Computed values

When Si_Ge (site 1 of 3) in Sr2Ir3CuGe4 [C222, No. 21] (on 1 of 12 sublattice sites) is calculated with PET-OMAD-S (machine-learned potential), the ΔE_sub is -0.52 eV.
We ran PET-OMat-S (machine-learned potential) on Hg_Zn in CaZnIn5 [P4/mmm, No. 123] (on 1 of 4 sublattice sites) and found that its ΔE_sub is 0.15 eV.
We ran PBEsol on Ir_Pt (site 2 of 4) in Sc2NbPt9 [P4/mmm, No. 123] (on 1 of 18 sublattice sites) and found that its ΔE_sub is 0.77 eV.
When Ga substituting for Zn in ZnN2F2 [C2/m] (1 in 7) is calculated with vdW-DF-cx (remark: doubtful: it includes the strain energy of another functional's geometry), the ΔE_sub is 1.18 eV.
When Ru_Fe in SrFe2In3 [Cmcm, No. 63] (on 1 of 8 sublattice sites) is calculated with r2SCAN+rVV10 (remark: not the ground state), the ΔE_sub is -0.51 eV.
When Zn_As (9-fold site) in CaRh6As4 [P-6m2, No. 187] (on 1 of 12 sublattice sites) is calculated with PBEsol, the ΔE_sub is 0.96 eV.
When O_B (next to 5 B and 1 C) in rhombohedral B13C2 (on 1 of 52 sublattice sites) is calculated with r2SCAN, the ΔE_sub is 0.04 eV.
When Ta_Hf in ordered Hf0.25Zr0.75Bi [Pmmn, No. 59] (on 1 of 4 sublattice sites) is calculated with BEEF-vdW (remark: doubtful: it includes the strain energy of another functional's geometry), the ΔE_sub is 1.02 eV.
We ran PET-OMat-S (machine-learned potential) on vanadium at the Cu position (next to 4 Al and 4 Cu) in D03 Cu3Al (on 1 of 24 sublattice sites) and found that its ΔE_sub is 0.95 eV.
We ran vdW-DF2 on Sb substituting for Se (next to 3 Cu and 1 Ge) in orthorhombic Cu2GeSe3 [Imm2] (1 in 15) (remark: doubtful: it includes the strain energy of another functional's geometry) and found that its ΔE_sub is 0.96 eV.
When Bi_Ca in CaWO4 [I4_1/a, No. 88] (on 1 of 8 sublattice sites) is calculated with r2SCAN+rVV10, the ΔE_sub is 7.00 eV.
We ran PBEsol on Zn_Fe in MnFeIrAl [R3m, No. 160] (on 1 of 8 sublattice sites) (remark: doubtful) and found that its ΔE_sub is 0.43 eV.
We ran HSE06 on Te_Al in AlN [F-43m, No. 216] (on 1 of 27 sublattice sites) (remark: doubtful: it includes the strain energy of another functional's geometry) and found that its ΔE_sub is 10.15 eV.
When Sc substituting for La in LaY2AlO6 [Pmn21] (1 in 4) is calculated with r2SCAN, the ΔE_sub is -0.57 eV.
We ran HSE06 on Mo_W (site 1 of 2) in W2Ru3Ir3 [P-6m2, No. 187] (on 1 of 6 sublattice sites) and found that its ΔE_sub is 0.14 eV.
We ran LDA on Mo_Sn in Cu2HgSnTe4 [I-42m, No. 121] (on 1 of 4 sublattice sites) (remark: doubtful: it includes the strain energy of another functional's geometry) and found that its ΔE_sub is 1.89 eV.